Simulation summary

Mg2Fe2Ti2VO4(PO4)5 (P1), (1-10) surface; r²SCAN+U; specific surface energy 0.75 J m⁻²
Hf₂Ni₂Pd (103) (I4/mmm), no spin; r2SCAN; specific surface energy 2.03 J m⁻²